DFT results

Within r2SCAN+D3(BJ), Pb replacing Sb (site 3 of 4) in antimony trisulfide in P1̄ (1 out of 16) is found to have a mean distance from the doped site to its 3 nearest neighbours of 2.864 Å.
Fe₄Pt₅ in I4/mmm was studied in DFT-HSE06, where its computed band gap equals 0.0 eV.